DFT results

## SrF2 (111), reaction Sr(acnac)* + F* + Hacnac(g) → Sr(acnac)2* + HF(g) (acnac = 4-iminopent-2-en-2-olate) at a top Sr atom (originally bonded to 7 F), 1.29 nm² cell
RPBE//r2SCAN+rVV10 results
remark: not checked against measurements
reaction energy of the ligand's uptake: 1.90 eV

## amorphous GaF3 model, reaction Ga* + PMe3(g) → Ga(PMe3)* at a top Ga atom (originally bonded to 5 F), 1.39 nm² cell
HSE06-D3(BJ)//r2SCAN+rVV10 results
remark: not checked against measurements; a state may be metastable; one site of one small amorphous model
reaction energy of the ligand's uptake: -1.88 eV

## amorphous HfOF2 model, reaction HfH* + F* + H2(g) → HfH2* + HF(g) at a top Hf atom (originally bonded to 6 F), 1.39 nm² cell
ωB97M-V//r2SCAN+rVV10 results
remark: not checked against measurements; one site of one small amorphous model
reaction energy of the ligand's uptake: 2.04 eV

## fluorinated (-111) facet of m-ZrO2 carrying 18.0 F per square nanometre, reaction Zr* + TMEDA(g) → Zr(TMEDA)* (TMEDA = tetramethylethylenediamine) at a top Zr atom (originally bonded to 6 F; already out on the surface, 6.4 Å from its lattice site), in a rebuilt form of the surface, 1.33 nm² cell
HSE06-D3(BJ)//r2SCAN+rVV10 results
remark: not checked against measurements; the surface has many rebuilt forms, and lower ones may exist; the surface is metastable, as it has a lower form
reaction energy of the ligand's uptake: -2.49 eV

## YF3(010) slab with one more YF3 unit, reaction Y* + F* + Al(CH3)3(g) → Y(CH3)* + AlF(CH3)2(g) at the added Y atom (originally bonded to 6 F), 1.66 nm² cell
HSE06-D3(BJ)//r2SCAN+rVV10 results
remark: not checked against measurements
reaction energy of the ligand's uptake: 0.62 eV

## SnO2(110) (rutile, fluorinated, F coverage 9.3 nm⁻²), reaction Sn(HCOO)3* + F* + HCOOH(g) → Sn(HCOO)4* + HF(g) at a top Sn atom (originally bonded to 5 O and 1 F), 1.29 nm² cell
ωB97M-V//r2SCAN+rVV10 results
remark: not checked against measurements; a state may be metastable; sensitive to the slab's thickness
reaction energy of the ligand's uptake: 1.44 eV

## pristine amorphous Al2O3 surface, reaction AlCl3(CO)* + CO(g) → AlCl3(CO)2* at a top Al atom (originally bonded to 3 O), 1.11 nm² cell
RPBE//r2SCAN+rVV10 results
remark: not checked against measurements; a state may be metastable; one patch of a glass that a learned potential made
reaction energy of the ligand's uptake: 0.27 eV

## (-111) crystal plane of beta-phase ZrF4, as a surface, reaction Zr(OCH3)3* + F* + CH3OH(g) → Zr(OCH3)4* + HF(g) at a top Zr atom (originally bonded to 6 F), 1.80 nm² cell
ωB97M-V//r2SCAN+rVV10 results
remark: not checked against measurements; a state may be metastable
reaction energy of the ligand's uptake: 0.43 eV

## amorphous ZrF4 model, reaction Zr* + F* + C2H6(g) → Zr(C2H5)* + HF(g) at a top Zr atom (originally bonded to 6 F), 1.39 nm² cell
r2SCAN+rVV10 results
remark: not checked against measurements; one site of one small amorphous model
reaction energy of the ligand's uptake: 2.32 eV

## SnF4 (001), reaction Sn(dmae)* + F* + Hdmae(g) → Sn(dmae)2* + HF(g) (dmae = 2-dimethylaminoethoxide) at a top Sn atom (originally bonded to 6 F), 1.65 nm² cell
HSE06-D3(BJ)//r2SCAN+rVV10 results
remark: not checked against measurements
reaction energy of the ligand's uptake: 0.00 eV

## ZnF2(110) slab with one more ZnF2 unit, reaction Zn* + TMEDA(g) → Zn(TMEDA)* (TMEDA = tetramethylethylenediamine) at the added Zn atom (originally bonded to 5 F), 1.65 nm² cell
RPBE//r2SCAN+rVV10 results
remark: not checked against measurements
reaction energy of the ligand's uptake: -1.71 eV

## pristine CaO(100) surface, reaction Ca(tfac)* + Htfac(g) → Ca(tfac)2* + H* (on O) (tfac = trifluoroacetylacetonate) at a top Ca atom (originally bonded to 5 O), 1.37 nm² cell
HSE06-D3(BJ)//r2SCAN+rVV10 results
remark: not checked against measurements
reaction energy of the ligand's uptake: -2.60 eV

## clean Y2O3(111) slab with the bixbyite structure, reaction YCl3* + PEt3(g) → YCl3(PEt3)* at a top Y atom (originally bonded to 5 O), 1.94 nm² cell
r2SCAN+rVV10 results
remark: not checked against measurements; a state may be metastable
reaction energy of the ligand's uptake: -0.49 eV

## (01-12) surface of α-AlF3 at its hexacoordinate site, reaction Al(OiPr)2* + F* + iPrOH(g) → Al(OiPr)3* + HF(g) at a top Al atom (originally bonded to 6 F), 1.92 nm² cell
rev-vdW-DF2//r2SCAN+rVV10 results
remark: not checked against measurements; a state may be metastable
reaction energy of the ligand's uptake: 1.26 eV

## CoCl2 (10-14), reaction Co(NMe2)* + Cl* + HNMe2(g) → Co(NMe2)2* + HCl(g) at a top Co atom (originally bonded to 5 Cl), 1.49 nm² cell
HSE06-D3(BJ)//r2SCAN+rVV10 results
remark: not checked against measurements
reaction energy of the ligand's uptake: 0.97 eV

## CdF2 (111), reaction Cd(acac)* + F* + Sn(acac)2(g) → Cd(acac)2* + SnF(acac)(g) at a top Cd atom (originally bonded to 7 F), 1.50 nm² cell
HSE06-D3(BJ)//r2SCAN+rVV10 results
remark: not checked against measurements
reaction energy of the ligand's uptake: -0.17 eV

## (111) crystal plane of beta-phase PbF2, as a surface, reaction Pb* + F* + HNMe2(g) → Pb(NMe2)* + HF(g) at a top Pb atom (originally bonded to 7 F), 1.35 nm² cell
RPBE//r2SCAN+rVV10 results
remark: not checked against measurements; may include a rearrangement of the surface
reaction energy of the ligand's uptake: 2.34 eV

## NiF2 (110), reaction Ni(C2H5)* + F* + C2H6(g) → Ni(C2H5)2* + HF(g) at a top Ni atom (originally bonded to 5 F), 1.20 nm² cell
HSE06-D3(BJ)//r2SCAN+rVV10 results
remark: not checked against measurements; electrons also move or pair
reaction energy of the ligand's uptake: 2.84 eV

## FeF3(01-12) at its fivefold site, reaction Fe* + F* + Hhfac(g) → Fe(hfac)* + HF(g) at a top Fe atom (originally bonded to 5 F), 1.33 nm² cell
ωB97M-V//r2SCAN+rVV10 results
remark: not checked against measurements
reaction energy of the ligand's uptake: -0.90 eV

## FeCl2 (10-14), reaction Fe* + Cl* + HI(g) → FeI* + HCl(g) at a top Fe atom (originally bonded to 5 Cl), 1.50 nm² cell
rev-vdW-DF2//r2SCAN+rVV10 results
remark: not checked against measurements; its electronic state is in doubt
reaction energy of the ligand's uptake: -0.15 eV

## β-Si3N4(0001) (θ_F = 6.0 nm⁻², θ_NH = 6.0 nm⁻²), reaction Si* + F* + CH3COOH(g) → Si(CH3COO)* + HF(g) at a top Si atom (originally bonded to 3 N and 1 F), 1.50 nm² cell
rev-vdW-DF2//r2SCAN+rVV10 results
remark: not checked against measurements
reaction energy of the ligand's uptake: 0.51 eV

## ScF3(100) at its fivefold site, reaction Sc(N2H4)* + N2H4(g) → Sc(N2H4)2* at a top Sc atom (originally bonded to 5 F), 1.62 nm² cell
RPBE//r2SCAN+rVV10 results
remark: not checked against measurements; a state may be metastable; includes a rearrangement of the surface
reaction energy of the ligand's uptake: -0.02 eV

## MnCl2 (10-14), reaction Mn(HCOO)* + Cl* + HCOOH(g) → Mn(HCOO)2* + HCl(g) at a top Mn atom (originally bonded to 5 Cl), 1.58 nm² cell
ωB97M-V//r2SCAN+rVV10 results
remark: not checked against measurements
reaction energy of the ligand's uptake: 0.11 eV

## anatase TiO2(101) fluorinated to 10.3 F per nm², reaction Ti(NH3)* + NH3(g) → Ti(NH3)2* at a top Ti atom (originally bonded to 4 O and 2 F), 1.16 nm² cell
RPBE//r2SCAN+rVV10 results
remark: not checked against measurements; a state may be metastable
reaction energy of the ligand's uptake: -0.31 eV